Simulation summary

At the r2SCAN+SOC level, SrOs$_2$P$_2$ (I4/mmm) (r2SCAN structure) shows a G/A (ballistic) across (001) of 0.275 ×10¹⁵ S/m², a G/A (ballistic) across (100) of 0.431 ×10¹⁵ S/m², a G/A (ballistic) across (110) of 0.414 ×10¹⁵ S/m², a G/A (ballistic) across (101) of 0.419 ×10¹⁵ S/m² and a G/A (ballistic) across (111) of 0.407 ×10¹⁵ S/m².